derived from a switching path (energies and Berry phases in r²SCAN) run on NaLiCa₂Cl₆ (No. 146) finished: E_sw,ideal/(P/ε_0) = 6.17 %, depth of the polar energy minimum normalized to the polarization switching barrier = 100 %